DFT results

titanium silicide TiSi [Pnma], Pd diffusing by the vacancy mechanism, substituting for Ti, with an Ti vacancy partner, cell setting b < c < a, rich conditions bounded by the elemental phases or by spontaneous vacancy formation, other compounds neglected | r²SCAN (remark: this method missed its lab check; diffusion in real samples may be far faster) | activation energy of diffusion with equilibrium vacancies, Ti-rich: 6.24 eV | activation energy of diffusion with equilibrium vacancies, Si-rich: 4.63 eV
WC [P-6m2], Ge migration by the vacancy mechanism, on W's site, paired with a vacancy of W, rich limits set by the pure elements or spontaneous vacancies, ignoring other compounds | r²SCAN (remark: this method missed its lab check; diffusion in real samples may be far faster) | activation energy of diffusion with equilibrium vacancies, W-rich: 9.09 eV | activation energy of diffusion with equilibrium vacancies, C-rich: 8.63 eV
tantalum nitride TaN [P-62m], Hf diffusing by the vacancy mechanism, at a Ta lattice site with a paired Ta vacancy, rich limits bounded by the pure elements or by spontaneously forming vacancies, no competing compounds included | PBEsol on r²SCAN geometries (remark: the same calculation in r2SCAN missed its lab check; may not be converged with the cell's size; diffusion in real samples may be far faster) | activation energy of diffusion with equilibrium vacancies, Ta-rich: 6.81 eV | activation energy of diffusion with equilibrium vacancies, N-rich: 4.13 eV
RhSi [Pnma], Ir migration by the vacancy mechanism, starting from Ir on Si's site and a vacancy of Si, whose lowest pair has Ir moved to Rh's site, axes b < a < c, rich limits set by the pure elements or spontaneous vacancies, ignoring other compounds | PBEsol on r²SCAN geometries (remark: the same calculation in r2SCAN missed its lab check; may not be converged with the cell's size; diffusion in real samples may be far faster) | activation energy of diffusion with equilibrium vacancies, Rh-rich: 1.75 eV | activation energy of diffusion with equilibrium vacancies, Si-rich: 3.52 eV
titanium nitride Ti2N [P4_2/mnm], Nb diffusing by the vacancy mechanism, at a Ti lattice site with a paired Ti vacancy, rich limits bounded by the pure elements or by spontaneously forming vacancies, no competing compounds included | optB86b-vdW on r²SCAN geometries (remark: the same calculation in r2SCAN missed its lab check; diffusion in real samples may be far faster) | activation energy of diffusion with equilibrium vacancies, Ti-rich: 6.50 eV | activation energy of diffusion with equilibrium vacancies, N-rich: 4.33 eV
Pt-Al compound PtAl2 [Fm-3m], Sc diffusing by the vacancy mechanism, at an Al lattice site with a paired Al vacancy, rich limits bounded by the pure elements or by spontaneously forming vacancies, no competing compounds included | r²SCAN (remark: this method missed its lab check; diffusion in real samples may be far faster) | activation energy of diffusion with equilibrium vacancies, Pt-rich: 1.84 eV | activation energy of diffusion with equilibrium vacancies, Al-rich: 3.29 eV
Ta2AlC [P63/mmc], Au migration by the vacancy mechanism, on Al's site, paired with a vacancy of Al | PBEsol on r²SCAN geometries (remark: the same calculation in r2SCAN missed its lab check; diffusion in real samples may be far faster) | E_a for diffusion, equilibrium c_v, vs. bulk Al: 3.76 eV
Ru2Al3 [I4/mmm], Bi migration by the vacancy mechanism, on Al's site, paired with a vacancy of Al, rich limits set by the pure elements or spontaneous vacancies, ignoring other compounds | RPBE on r²SCAN geometries (remark: the same calculation in r2SCAN missed its lab check; an upper bound; diffusion in real samples may be far faster) | activation energy of diffusion with equilibrium vacancies, Ru-rich: 2.64 eV | activation energy of diffusion with equilibrium vacancies, Al-rich: 3.76 eV
ScAl [Pm-3m], Al migration by the vacancy mechanism, self-diffusion, rich limits set by the pure elements or spontaneous vacancies, ignoring other compounds | r²SCAN (remark: this method missed its lab check; the whole cell distorts, so it may depend on the cell's size; an upper bound; diffusion in real samples may be far faster) | activation energy of diffusion with equilibrium vacancies, Sc-rich: 3.18 eV | activation energy of diffusion with equilibrium vacancies, Al-rich: 4.17 eV
nickel silicide NiSi2 [Fm-3m], Al diffusing by the vacancy mechanism, at a Si lattice site with a paired Si vacancy, rich limits bounded by the pure elements or by spontaneously forming vacancies, no competing compounds included | r²SCAN (remark: this method missed its lab check; an upper bound; diffusion in real samples may be far faster) | activation energy of diffusion with equilibrium vacancies, Ni-rich: 1.48 eV | activation energy of diffusion with equilibrium vacancies, Si-rich: 1.65 eV
molybdenum silicide MoSi2 [I4/mmm], Ga diffusing by the vacancy mechanism, at a Si lattice site with a paired Si vacancy, rich limits bounded by the pure elements or by spontaneously forming vacancies, no competing compounds included | RPBE on r²SCAN geometries (remark: the same calculation in r2SCAN missed its lab check; may not be converged with the cell's size; diffusion in real samples may be far faster) | activation energy of diffusion with equilibrium vacancies, Mo-rich: 2.14 eV | activation energy of diffusion with equilibrium vacancies, Si-rich: 2.83 eV
Mo3Al [Pm-3n], Co migration by the vacancy mechanism, on Mo's site, paired with a vacancy of Mo, rich limits set by the pure elements or spontaneous vacancies, ignoring other compounds | RPBE on r²SCAN geometries (remark: the same calculation in r2SCAN missed its lab check; an upper bound; diffusion in real samples may be far faster) | activation energy of diffusion with equilibrium vacancies, Mo-rich: 5.41 eV | activation energy of diffusion with equilibrium vacancies, Al-rich: 5.10 eV